Simulation summary

compound  system  method  remark  thermochemical threshold energy at 0 K [eV]
the gas-phase dissociative electron attachment e⁻ + HfCl(NH3) → Hf(NH3) + Cl⁻  -  PBE0-D3(BJ)//ωB97X-D3(BJ)  not checked against measurements  2.00
the gas-phase dissociative electron attachment e⁻ + RhCl2(NH2) → RhCl(NH2) + Cl⁻  -  B2GP-PLYP-D3(BJ)//ωB97X-D3(BJ)  not checked against measurements; a ground state's spin is unsure  -0.50
gas-phase dissociative ionization e⁻ + GeMe3(dmae) → GeMe2(dmae) + CH3⁺ + 2 e⁻  dmae: 2-dimethylaminoethoxo  ωB97M-V//ωB97X-D3(BJ)  not checked against measurements  13.07
electron-induced heterolysis In(O2CH)2 → In(O2CH)⁺ + O2CH⁻ in the gas phase  -  CCSD(T)//ωB97X-D3(BJ)  not checked against measurements  7.85